{"compound": "reaction Ru(tmm)(CO)3* + O* → Ru(tmm)(CO)2* + CO2* on Ru(0001) precovered with 5.0 O per nm²", "system": "1.59 nm² cell, tmm: trimethylenemethane", "method": "optB88-vdW//rev-vdW-DF2", "remark": "the same calculation in rev-vdW-DF2 missed its lab check on clean surfaces' barriers", "activation barrier from reactants adsorbed at infinite separation [eV]": 1.32}
{"compound": "CH3NC(CH3)NCH2 + O → CH3NC(CH3)NCH + OH reaction with all species adsorbed on Ir(111)", "method": "RPBE//rev-vdW-DF2", "activation barrier from reactants adsorbed at infinite separation [eV]": 1.32}
{"compound": "CHCHCHCHCC + O → CCHCHCHCC + OH reaction with all species adsorbed on Cu(111)", "method": "rev-vdW-DF2", "remark": "this method missed its lab check", "activation barrier from reactants adsorbed at infinite separation [eV]": 0.85}
{"compound": "MoOCl3* + BH2* → MoOCl2* + BH2Cl* on Mo(110)", "method": "RPBE//rev-vdW-DF2", "remark": "only an estimate, as no saddle converged", "activation barrier from reactants adsorbed at infinite separation [eV]": 1.05}
{"compound": "reaction MoCl5* + H* → MoCl4* + HCl* on Si-terminated tetragonal MoSi2(112) precovered with 7.3 H per nm²", "system": "simulation cell of 1.24 nm² in the surface plane", "method": "RPBE//rev-vdW-DF2", "remark": "the layer rearranges into a higher form than its reference, and a lower one may exist; it may split as it lands; the surface itself rearranges; the barrier may be too low, as DFT didn't follow the whole path; DFT didn't follow the whole path", "activation barrier from reactants adsorbed at infinite separation [eV]": 2.03}
{"compound": "elementary step Me-amd_ads + HCOOH_ads → HMe-amd_ads + HCOO_ads on the (111) facet of Ni", "system": "HMe-amd: N,N'-dimethylacetamidine, Me-amd: N,N'-dimethylacetamidinate", "method": "RPBE//rev-vdW-DF2", "activation barrier from reactants adsorbed at infinite separation [eV]": 0.73}
{"compound": "CH3OH + Cl → CH3O + HCl reaction with all species adsorbed on Rh(111)", "method": "optB88-vdW//rev-vdW-DF2", "remark": "the same calculation in rev-vdW-DF2 missed its lab check; only an estimate, as no saddle converged", "activation barrier from reactants adsorbed at infinite separation [eV]": 1.47}
{"compound": "reaction Al(N(CH3)2)2* + TiCpCl3* → Al(N(CH3)2)2Cl* + TiCpCl2* on Al-terminated γ-TiAl(110)", "method": "r2SCAN+rVV10//rev-vdW-DF2", "remark": "the same calculation in rev-vdW-DF2 missed its lab check; the energy of spin polarization is rev-vdW-DF2's; close to its periodic image, so may depend on the cell's size; may be too high, as its change with spin is borrowed; a lower minimum lies just before the saddle; the slab's lower magnetic state isn't used; the top lies below the separated reactants or products", "activation barrier from reactants adsorbed at infinite separation [eV]": -0.40}